Simulation summary

| compound | system | theory | remark | result |
|---|---|---|---|---|
| gas-phase reaction CrCp2 + NH3 → CrCp(NH2) + CpH | - | ωB97M(2)//PBE0-D3(BJ) | not checked against measurements; a ground state's spin is unsure; the products need a change of spin; the barrier from the reactants' complex may be much higher | HTS − ΣH(separated reactants) at 298 K, one step 184.5 kJ/mol |
| the gas-phase reaction Nb(NtBu)(NEt2)3 → Nb(NtBu)(NHEt)(NEt2)2 + C2H4 | - | ωB97M(2)//PBE0-D3(BJ) | not checked against measurements | single-step barrier height in enthalpy at 298 K 268.5 kJ/mol |
| gas-phase reaction InMe2(NHiPr) → InHMe2 + HN=CMe2 | - | PBE0-D3(BJ) | not checked against measurements | single-step barrier height in enthalpy at 298 K 115.1 kJ/mol; ΔS^‡ for one step at 298 K, 1 bar -14 J/(mol K) |
| gas-phase reaction Hacac → CH3CCC(CH3)O + H2O | Hacac: acetylacetone (enol) | PBE0-D3(BJ) | the same calculation in ωB97M-V missed its lab check on main-group barriers | activation enthalpy of an individual reaction step at 298 K 372.5 kJ/mol; activation entropy ΔS‡ at 298 K, 1 bar, one step 14 J/(mol K) |